First-principles data

Compound	Symmetry	System	Theory	Remark	Result
ZrF₄	P2₁/c, monoclinic	interstitial fluorine	r2SCAN with HSE06 band edges	-	zero phonon line (electron capture at charge 0) 5.42 eV; relaxation energy (electron capture at charge 0) 2.61 eV; emission peak if radiative (electron capture at charge 0) 2.81 eV; emission width at 300 K (electron capture at charge 0) 1.01 eV
Fe2B7	Pbam	(110) surface, ending in 4 B over 4 B	r²SCAN	-	work function 5.52 eV
Cd4Te3Se	P-43m	Cd and Te on each other's sites, charge: 0	r2SCAN+rVV10	ends as another defect, in which an exchanged atom lies far from the site that it was given	energy to exchange two nearby atoms 4.13 eV
Hf2N2S	Immm	interstitial H, in the growth that favours it most	r2SCAN with HSE06 band edges	-	formation energy with Fermi level in mid gap 1.23 eV
PX-phase TiPbO₃	-	interstitial oxygen	HSE06	-	transition level above valence band (0/-2) 1.91 eV; transition level below conduction band (0/-2) 1.60 eV
Ruddlesden-Popper ZrBa₂O₄	I4/mmm, tetragonal	missing oxygen atom, 4e site at (0, 0, 0.16), most favorable growth conditions for the defect	r2SCAN with HSE06 band edges	further charges may be stable	formation energy with Fermi level at valence band top (charge +2) -6.18 eV; formation energy with Fermi level at valence band top (charge +1) -3.23 eV; formation energy with Fermi level at valence band top (charge 0) 0.95 eV
HgZnS2	Pmn21	Al on Zn's site, in the growth that favours it most	r2SCAN with HSE06 band edges	-	formation energy with Fermi level at valence band top (charge +1) -0.87 eV; formation energy with Fermi level at valence band top (charge 0) 0.61 eV
BaGa2Se4	Cccm	Se vacancy, site 8l at 0.24 0.91 0	HSE06	-	transition level above valence band (+2/+1) 1.08 eV; transition level below conduction band (+2/+1) 1.73 eV; transition level above valence band (+1/0) 1.20 eV; transition level below conduction band (+1/0) 1.61 eV; transition level above valence band (0/-1) 2.80 eV; transition level below conduction band (0/-1) 0.01 eV
CsCO₂N₆(010) surface	P2₁/c, monoclinic	terminated by O over CsN	r²SCAN	-	calculated gap at face 3.46 eV
Sr2Pd2Al	Fdd2	(100) surface, ending in Al over Sr and, on the other side, ending in Sr over Pd	r²SCAN	-	mean surface energy 0.85 J/m²; mean tensile surface stress averaged over directions 0.8 N/m
WNb₉O₂₅(101̄) surface	C2, monoclinic	terminated by O over Nb, O (out of NbO), a half layer of O, Nb (out of NbO), O, O and O	r2SCAN+U	-	work function 3.70 eV
brownmillerite-type In₂Sr₂O₅	-	substitutional nitrogen impurity at the oxygen site, on the 4b lattice site at 0.25, 0.62, 0.39	r2SCAN with HSE06 band edges	-	transition level above valence band (0/-1) 0.91 eV; transition level below conduction band (0/-1) 1.40 eV
CsSb(PO4)2	P-3	Tm on Sb's site	r2SCAN with HSE06 band edges	further charges may be stable	unpaired electrons outside 4f shells (charge -1) 1; unpaired electrons outside 4f shells (charge -2) 0.00
Sc₀.₁₂₅Ga₁.₈₇₅O₃	C2/m, monoclinic	random alloy	r²SCAN	-	volume 10.6 Å³/atom
Ag2MgSnS4	I-4	-	r2SCAN with HSE06 band edges	-	p type limit above valence band 0.47 eV; n type limit below conduction band 0.43 eV
tungstenite (WS₂)	P6₃/mmc, hexagonal	molybdenum-hydrogen pair (Mo_W–Hᵢ)	r²SCAN	-	binding energy (positive if they attract) (Mo_W(0) + H_i(+1) → Mo_W–H_i(+1)) 0.00 eV; binding energy (positive if they attract) (Mo_W(0) + H_i(0) → Mo_W–H_i(0)) 0.19 eV; binding energy (positive if they attract) (Mo_W(0) + H_i(-1) → Mo_W–H_i(-1)) 0.22 eV
Sr2ZrTaO6	C2/m	(11-1) surface, ending in Sr2O2 over O	r²SCAN	-	work function 2.60 eV
gadolinium aluminum garnet (Al₅Gd₃O₁₂)	-	(110) surface plane, terminated by a half layer of Al over O	r²SCAN	-	filled surface states above valence top 0.74 eV; empty surface states below conduction bottom 0.27 eV; tensile surface stress averaged over directions -1.4 N/m
SnMgSb₂	I4̄2d, tetragonal	substitutional niobium impurity at the tin site	r2SCAN+rVV10 with HSE06 band edges	-	zero phonon line (hole capture at charge -1) 0.70 eV; relaxation energy (hole capture at charge -1) 0.07 eV; emission peak if radiative (hole capture at charge -1) 0.63 eV; emission width at 300 K (hole capture at charge -1) 0.14 eV
Nb3Se4	P63/m	(10-10) surface, ending in Se over 2 Se	r²SCAN	-	work function 4.97 eV
cubic Ag₂O(111) surface	Pn3̄m, cubic	terminated by O over 4 Ag	r²SCAN	-	surface energy 0.54 J/m2
Mg2B2O5	P-1	interstitial B	r2SCAN with HSE06 band edges	further charges may be stable	transition level below conduction band (+3/+1) 3.94 eV; transition level below conduction band (+1/-1) 2.64 eV; transition level below conduction band (-1/-3) 0.90 eV
SrB₂S₄	P2₁/c, monoclinic	sulfur-on-boron antisite defect, 4e (0.27, 0.73, 0.82)	r2SCAN with HSE06 band edges	further charges may be stable	transition level above valence band (-1/-3) 2.18 eV; transition level below conduction band (-1/-3) 1.65 eV
Mg4RhPd	P4/mmm	(100) surface, ending in half a plane of Mg2Pd over Mg2Rh	r²SCAN	-	tensile surface stress averaged over directions 1.5 N/m